Crystal	Symmetry	Case	Functional	Remark	Result
F-passivated 2×1 Si(100) surface with each dimer atom capped by a single F	-	one impact of a neutral 50 eV Ar atom, incident along the normal, on a line that passes 1.31 Å from Si 2.5 Å below the top and 0.63 Å from Si 3.9 Å below the top, slab at 0 K, depths below the host's highest atom, negative above it	r2SCAN molecular dynamics	one trajectory, not a mean	distance from the projectile to its nearest atom (at 0.8 fs) 3.23 Å; distance from the projectile to its nearest atom (at 5 fs) 2.77 Å; distance from the projectile to its nearest atom (at 9.2 fs) 2.40 Å; distance from the projectile to its nearest atom (at 13.4 fs) 2.17 Å; distance from the projectile to its nearest atom (at 17.7 fs) 2.16 Å; distance from the projectile to its nearest atom (at 21.9 fs) 2.38 Å
Ti solute at the Σ13(431)[1̄11] symmetric tilt grain boundary of fcc Cu	-	substitutional (Cu replaced), solute loading 1.02 atoms per nm²	DFT (r2SCAN)	-	shortest Ti-Cu distance 2.55 Å; Bader charge of the Ti solute 1.43 e; expansion normal to the boundary, relative to the clean one 0.03 Å
gaseous Si(O)H2⁻	-	doublet, anion of: dihydridooxosilicon	ωB97X-D3(BJ)	-	harmonic wavenumber (mode 1 of 6 in ascending order) 702 cm-1; harmonic wavenumber (mode 2 of 6 in ascending order) 741 cm-1; harmonic wavenumber (mode 3 of 6 in ascending order) 950 cm-1; harmonic wavenumber (mode 4 of 6 in ascending order) 1076 cm-1; harmonic wavenumber (mode 5 of 6 in ascending order) 1933 cm-1; harmonic wavenumber (mode 6 of 6 in ascending order) 1943 cm-1
acetic acid adsorbed on fluorinated rutile TiO2(110), with 5.2 terminal F and 5.2 bridging F per nm²	-	coverage 0.87 per nm², intact	HSE06-D3//r2SCAN+rVV10	not checked against measurements; depends on the slab's thickness; the surface is metastable, as it has a lower form	adsorption energy (negative if bound) -0.48 eV
gas-phase dissociative ionization e⁻ + SnMe3(CH2SiMe3) → SnMe3⁺ + CH2SiMe3 + 2 e⁻	-	-	r2SCAN-D4//ωB97X-D3(BJ)	not checked against measurements	thermochemical threshold energy at 0 K 9.13 eV
amorphous mixed oxide of indium, gallium and zinc in the atomic proportions 1:3:2	-	Ga atom (bonded to 4 O; 3.96 Å from the defect) at an O vacancy holding one H (charge +1; as H on metal; the missing O was bonded to 1 In, 1 Ga and 1 Zn; nearest metals Zn at 1.8 Å, In at 2.2 Å, Ga at 2.7 Å, Zn at 3.3 Å and Zn at 3.7 Å)	HSE06 on r2SCAN geometries	such values missed their lab check; a learned potential made the glass	quadrupole coupling C_Q of ⁷¹Ga -22.8 MHz
B4 ZnO	-	P_O	r2SCAN with HSE06 band edges	this method missed its lab check on levels	zero phonon line (hole capture at charge -1) 1.85 eV; relaxation energy (hole capture at charge -1) 0.49 eV; mean phonon energy (hole capture at charge -1) 50 meV; lower bound on the Huang Rhys factor (hole capture at charge -1) 9.9; classical barrier to nonradiative capture (hole capture at charge -1) 0.94 eV; emission width at 300 K (hole capture at charge -1) 0.43 eV
reaction RuO4(g) + 1/3 (CH3)3CNH2(g) → Ru(s) + 4/3 CO2(g) + 1/3 NH3(g) + 4/3 H2O(g)	-	-	r2SCAN+rVV10//rev-vdW-DF2	this method missed its lab check, putting depositions too far uphill	electronic reaction energy -5.06 eV; reaction free energy with each gas at 1 bar (200 °C) -6.24 eV; reaction free energy with each gas at 1 bar (300 °C) -6.48 eV; reaction free energy with each gas at 1 bar (400 °C) -6.72 eV
gas-phase reaction SiMe2(OMe)2 + H2O → SiMe(OH)(OMe)2 + CH4	-	-	transition-state theory on PBE0-D3(BJ)	not checked against measurements; the barrier from the reactants' complex may be much higher	log10 of the rate per molecule in s⁻¹ under 100 Pa of the co-reactant (200 °C) -16.9; log10 of the rate per molecule in s⁻¹ under 100 Pa of the co-reactant (300 °C) -13.6; log10 of the rate per molecule in s⁻¹ under 100 Pa of the co-reactant (400 °C) -11.3
gas-phase reaction CHCCHCHCHO → CHCCHCHCO + H	-	-	RPBE//PBE0-D3(BJ)	-	reaction enthalpy at 298 K 311.3 kJ/mol
amorphous In-Ga-Zn oxide (In:Ga:Zn = 4:1:1)	-	O atom (bonded to 3 In at 2.07 to 2.11 Å), defect-free, quenched sample 1	HSE06 on r2SCAN geometries	such values missed their lab check; a learned potential made the glass	quadrupole coupling C_Q of ¹⁷O 5.41 MHz
substrate-free film of 5 cation layers cut parallel to (0001) from a wurtzite-type GaN crystal (P63mc)	-	clean slab	r2SCAN+rVV10	not checked against measurements; it may have no barrier to the lower form; only metastable	effective coordination number in cation layer 1 (counted from the polarization's positive face) 3.0; effective coordination number in cation layer 2 (counted from the polarization's positive face) 3.9; effective coordination number in cation layer 3 (counted from the polarization's positive face) 3.9; effective coordination number in cation layer 4 (counted from the polarization's positive face) 3.9; effective coordination number in cation layer 5 (counted from the polarization's positive face) 3.7
alpha-quartz SiO₂	-	nearest-neighbor C_Si–As_Si pair, charge +1, atom: C with 3 O at 1.28 to 1.29 Å, part of the defect	HSE06 ΔSCF on r2SCAN geometries	such values missed their lab check	core-level C 1s binding-energy shift (relative to C on Si's site at charge 0) 1.17 eV
otherwise clean Si(001)-2×1 with one Ge atom replacing the atom at the nearest equivalent top site not bonded to the site	-	reaction GeH3* → GeH2* + H* (decomposition of an adsorbed fragment; the group's H moves to a surface Si atom that is three or more bonds from its site, and its Ge atom bonds to a surface Ge atom that is two bonds from its site) at the two atoms of one dimer (Si-GeH3 and Si-H), 2.36 nm² surface cell	transition-state theory on rev-vdW-DF2//r2SCAN+rVV10	r2SCAN+rVV10 missed its lab check on barriers; a bare dimer is flat rather than buckled in some state; a lower path may exist; a spin crossing wasn't calculated; a structure isn't fully relaxed	log10 of the rate constant of crossing the barrier in s⁻¹ (400 °C) 7.5; log10 of the rate constant of crossing the barrier in s⁻¹ (600 °C) 8.7; log10 of the rate constant of crossing the barrier in s⁻¹ (800 °C) 9.4; log10 of the rate constant of crossing the barrier in s⁻¹ (1000 °C) 9.9
cubic Cu₂O	Pn3̄m, no. 224	Mgᵢ	hybrid DFT (HSE06)	this charge state isn't settled	distance from the Mg atom to its nearest neighbour, O (charge +2) 2.02 Å; distance from the Mg atom to its nearest neighbour, O (charge +1) 2.01 Å; distance from the Mg atom to its nearest neighbour, O (charge 0) 2.01 Å
gaseous Ge(GeH3)Cl3	-	name: trichloro(germyl)germane	ωB97X-D3(BJ)	-	Ge-Ge distance 2.399 Å; Ge-Cl distance (center to ligand) 2.135 Å; Cl-Ge-Cl angle (at the central atom) 107 degrees; Cl-Ge-Ge angle (at the central atom) 112 degrees
Si substituting for Ga at the 180° domain wall on (101̄0) in wurtzite GaN	-	zigzag IDB*, defect charge +1 e, 1 defect/99 Å² of domain wall, wall constrained to stay flat while moving	HSE06 on r2SCAN+rVV10 geometries	not checked against measurements; uncorrected for its images' field, which can attract the wall	barrier for the wall to step through the defect (easier direction) 3.806 eV; barrier for the wall to step through the defect (harder direction) 3.963 eV; highest overall climb for the wall to pass the defect (easier direction) 3.806 eV; highest overall climb for the wall to pass the defect (harder direction) 3.963 eV
GaN (P63mc) with O on 6.25% of the N sites (2.7×10²¹ cm⁻³)	-	periodic array of neutral dopants, at the undoped r2SCAN lattice, no spin-orbit coupling	DFT (r2SCAN)	the same calculation in HSE06 missed its lab check; the Fermi level is uncertain	Fermi level above the valence band edge 3.832 eV; rise of the absorption edge 1.831 eV
amorphous mixed oxide of indium, gallium and zinc in the atomic proportions 5:1:3	-	O atom (bonded to 2 In and 2 Zn at 1.90 to 2.19 Å), defect-free, melt-quenched sample 1	HSE06 on r2SCAN geometries	such values missed their lab check; a learned potential made the glass	quadrupole coupling C_Q of ¹⁷O 1.48 MHz
graphite(0001) surface	-	one impact of a neutral 5 eV Ar atom, incident axis tilted 60° from the surface normal, two top-layer C atoms 1.62 and 0.99 Å off axis, slab T = 0 K, depth from the top host atom (+ below, − above)	r2SCAN molecular dynamics	one trajectory, not a mean	distance from the projectile to its nearest atom (at 88.4 fs) 2.76 Å; distance from the projectile to its nearest atom (at 104 fs) 2.99 Å; distance from the projectile to its nearest atom (at 119.6 fs) 3.17 Å; distance from the projectile to its nearest atom (at 150.7 fs) 3.48 Å; distance from the projectile to its nearest atom (at 166.3 fs) 3.65 Å
W-for-Si substitution at the CSL interface of tetragonal WSi₂(110) and WC-type TaN(0001) (Ta-terminated)	-	0.71 nm² per antisite atom, 4:9 surface unit cells, rotation angle 0.2°, misfit strains of 3.1% and 2.3% taken up by TaN	DFT-PBEsol	not checked against measurements; an idealized interface, with no sites tried inside the TaN	segregation energy from a substitutional site in bulk WSi2 (negative if bound) (most stable site) -3.04 eV
alpha-Al₂O₃	-	nearest-neighbor Oᵢ–Hᵢ pair, charge 0, spin 1/2, about C1 symmetry, nucleus: O with 4 Al at 1.84 to 2.00 Å, 2.18 Å from the atom with the most spin	PBEsol on HSE06 geometries	this charge is never the stable one	isotropic ¹⁷O hyperfine coupling a -26.5 MHz; axial ¹⁷O hyperfine coupling b (A∥ = a + 2b) -9.48 MHz; quadrupole coupling eQVzz/h of ¹⁷O 1.71 MHz; net spin on the atom (in its Voronoi cell) 0.055 electrons
freestanding HfO₂ membrane with (011) faces and 8 cation layers, derived from the antipolar orthorhombic Pbca polymorph	-	3 adsorbed H₂O per face per 72 Å² surface unit cell, indices based on a 10.0 × 5.2 × 5.0 Å unit cell	r2SCAN+rVV10	not checked against measurements	change from the bulk in the spacing between cation layers 1 and 2 (counted from the surface, mean of both faces) -4.2 %; change from the bulk in the spacing between cation layers 2 and 3 (counted from the surface, mean of both faces) 2.2 %; change from the bulk in the spacing between cation layers 3 and 4 (counted from the surface, mean of both faces) -0.8 %; change from the bulk in the spacing between cation layers 4 and 5 (counted from the surface, mean of both faces) 0.7 %
F-terminated m-ZrO₂(1̄11) (18.0 F nm⁻²)	-	reaction Zr* + 4 F* + 4 Si(CH3)3(OCH3)(g) → Zr vacancy + Zr(OCH3)4(g) + 4 SiF(CH3)3(g) at a top Zr atom (originally bonded to already come out onto the surface, 6.4 Å from its site, and has 6 F), reconstructed surface, 1.33 nm² cell	rev-vdW-DF2//r2SCAN+rVV10	r2SCAN+rVV10 missed its lab check on which materials etch; the surface has many rebuilt forms, and lower ones may exist; the surface is metastable, as it has a lower form	overall reaction energy per atom removed 1.81 eV